Calculated properties

VPd2 in Cmcm; DFT (PBEsol) (remark: without LO-TO splitting); maximum zone-center phonon frequency (no LO-TO splitting): 233 cm⁻¹
zirconium cobalt silicide (ZrCo3Si2) in P6/mmm, #191; DFT (PBEsol); formation enthalpy: -0.76 eV per atom
ordered TiSi0.5Ge0.5 in P2/m, #10; hybrid DFT (HSE06) (remark: without LO-TO splitting); maximum zone-center phonon frequency (no LO-TO splitting): 355 cm⁻¹
Ge2SrTe3 in P-3m1, #164; optB88-vdW; average volume per atom: 31.5 Å^3/atom
scandium gallium aluminum nitride (ScGaAl2N4) in Cm, #8; DFT (PBEsol); conduction-band effective mass: 0.29 m_e
titanium niobium germanide (TiNbGe) in I4/mmm, #139, same cell size and shape as TiVGe; hybrid DFT (HSE06); electronic density of states near the Fermi level (within about 0.2 eV): 0.381 states/eV per atom
tungsten aluminum sulfide (WAlS4) in Cmmm, #65, shear strain of +5.4% between the [100] and [001] directions; hybrid DFT (HSE06); lowest zone-center optical phonon frequency (negative if imaginary): -214.8 cm⁻¹
intermetallic ZrAuZn2 in P4/mmm, #123; DFT (PBEsol) (remark: without LO-TO splitting); maximum zone-center phonon frequency (no LO-TO splitting): 222 cm⁻¹